First-principles data

| compound | method | remark | H(products) − H(reactants) at 298 K [kJ/mol] |
|---|---|---|---|
| protonolysis reaction Ta(CH3)3Cl2(g) + HCOOH(g) → Ta(HCOO)(CH3)3Cl(g) + HCl(g) | r2SCAN-D4//ωB97X-D3(BJ) | the same calculation in ωB97M-V missed its lab check on transition metals' reaction enthalpies | 16.2 |